Calculated properties

At the r2SCANh level, Al2 Ga1 In3 N6 (P31m) (remark: doubtful: it includes the strain energy of another functional's geometry) shows an energy relative to the composition-weighted average of InAlN2 and InGaN2 in their P3m1 forms of -1.892 meV per atom.